Computed values

[rev-vdW-DF2] antiparallel bilayer of H-WTe2 on ZrS2 in AbC CbC stacking, sites lettered from the bottom, anions in capitals, strained to a common lattice (remark: not checked against measurements; rough, as the gap is nearly or fully closed; sensitive to the choice of valence shells): energy relative to AbC AcA stacking = 91.09 meV per unit cell, interlayer distance between facing atomic planes = 3.712 Å
[HSE06-D3(BJ) on r2SCAN+rVV10 geometries] antiparallel bilayer of H-WTe2 on SnS2 midway between AbC AcA and AbC BaB stacking, sites lettered from the bottom, anions in capitals, strained to a common lattice (remark: not checked against measurements; rough, as the gap is nearly or fully closed; sensitive to the layer spacing, which this method didn't relax): energy relative to AbC AcA stacking = 49.74 meV per unit cell